DFT results

With DFT-PBEsol, we obtain for BSi2Bi [I-42d, tetragonal] an average volume per atom of 19.1 A^3/atom.
With OFR2, we obtain for NbRuBi [F-43m, cubic] an average volume per atom of 20.3 A^3/atom.
With DFT-r2SCAN, we obtain for CaSn3PbS5 [Imm2, orthorhombic] an average volume per atom of 24.9 A^3/atom.
Calculations on Nb3C [Immm] with r2SCAN+rVV10 yield an average volume per atom of 15.4 A^3/atom.
Calculations on kesterite BeCu2SnSe4 with r2SCAN-L yield an average volume per atom of 21.8 A^3/atom.
Calculations on Sn5S2Se2Te [R3m, rhombohedral] ((10-10)-plane biaxial strain: -2.4%) with HSE03 (remark: doubtful: the cell's symmetry or starting geometry may have kept it from a lower structure) yield an average volume per atom of 26.6 A^3/atom.
With DFT-r2SCAN, we obtain for In4NSbPAs [Cm] an average volume per atom of 25.3 A^3/atom.
Calculations on Ge3Si [Pmma, orthorhombic] ((010)-plane biaxial strain: -1.5%) with DFT-PBEsol yield an average volume per atom of 21.5 A^3/atom.